With r²SCAN+rVV10, we obtain for trigonal As2B2GaSb (P3m1, trigonal) a volume of 18.0 Å³/atom.